B<sub>2</sub>W<sub>3</sub> (P4/mbm), point defect P<sub>B</sub>, substitution level 1/12; hybrid DFT (HSE06); DOS near E<sub>F</sub> (about ±0.4 eV): 0.378 states/eV per atom
InNb<sub>2</sub> (I4/mmm); r2SCAN+rVV10; DOS near E<sub>F</sub> (about ±0.4 eV): 0.809 states/eV per atom
O<sub>6</sub>RuSr<sub>2</sub>Zn (I4/m), point defect v<sub>O</sub> (q = 0) (6-fold site), supercell size: 40 atoms; DFT (PBEsol); DOS near E<sub>F</sub> (about ±0.4 eV): 0.325 states/eV per atom; near-E<sub>F</sub> spin polarization: 71.77 %; total spin magnetic moment of the cell: 10 Bohr magnetons; maximum local spin moment: 1.364 Bohr magnetons
Au<sub>3</sub>MnPd<sub>12</sub> (P4/mmm), point defect Pd<sub>Au</sub> (q = 0) (site 1 of 2), supercell size: 32 atoms; DFT (PBEsol); DOS near E<sub>F</sub> (about ±0.4 eV): 1.295 states/eV per atom; maximum local spin moment: 3.907 Bohr magnetons
AlCInSc<sub>2</sub> (P4/mmm), point defect Zn<sub>In</sub>, x_Zn = 12.5%; DFT (PBEsol); DOS near E<sub>F</sub> (about ±0.4 eV): 0.307 states/eV per atom
NbS<sub>6</sub>Se<sub>2</sub>W<sub>3</sub> (Imm2), point defect Sb<sub>Se</sub>, substitution level 1/4; GFN1-xTB (tight binding); DOS near E<sub>F</sub> (about ±0.4 eV): 0.537 states/eV per atom
Al<sub>3</sub>Hf<sub>2</sub>Rh (R-3m), point defect Al<sub>Rh</sub> (q = 0), supercell size: 24 atoms; DFT (LDA); DOS near E<sub>F</sub> (about ±0.4 eV): 0.746 states/eV per atom
C<sub>6</sub>HfNb<sub>3</sub>Ta<sub>2</sub> (P3m1); DFT (PBEsol); DOS near E<sub>F</sub> (about ±0.4 eV): 0.323 states/eV per atom